Compound  Space group  Method  Remark  E − E(R-3m order, 14% unlike pairs) [meV atom⁻¹]
Mg4Zn3O7  R3m, No. 160  PBEsol+U  doubtful: it includes the strain energy of another functional's geometry  -1.403